DFT (r2SCAN) predicts that Sr2Mo2CP2 [C2/m] (on the lattice of Sr2Mn2CP2) has a density of states within about 0.2 eV of the Fermi level of 0.560 states/eV per atom.

LAK gives intermetallic VPt7 [Fm-3m] a density of states within about 0.2 eV of the Fermi level of 1.342 states/eV per atom, a spin polarisation near the Fermi level of -13.93 % and a largest spin moment on one atom of 0.320 μB.

DFT (r2SCAN) gives Sn2S (tin sulfide) [P63/mmc] a density of states within about 0.2 eV of the Fermi level of 0.362 states/eV per atom.

hybrid DFT (HSE06) predicts that CaIrO3 [P6322] (+1.5% biaxial strain in the (0001) plane, other dimensions held) has a density of states within about 0.2 eV of the Fermi level of 0.393 states/eV per atom, an energy relative to the unstrained cell of 4.265 meV/atom and a mean in-plane stress, positive in tension of 3.247 GPa.